Formula	Symmetry	Functional	Result
CaPbN2	I-42d	r2SCAN	directionally averaged hole effective mass (harmonic mean) 1.149 mₑ
CaGeTe$_2$	#166	PBEsol	directionally averaged hole effective mass (harmonic mean) 0.784 mₑ; Voigt–Reuss–Hill shear modulus 29.73 GPa; E$_{Hill}$ 73.70 GPa; elastic tensor component C$_{11}$ 82.87 GPa; elastic tensor component C$_{12}$ 20.22 GPa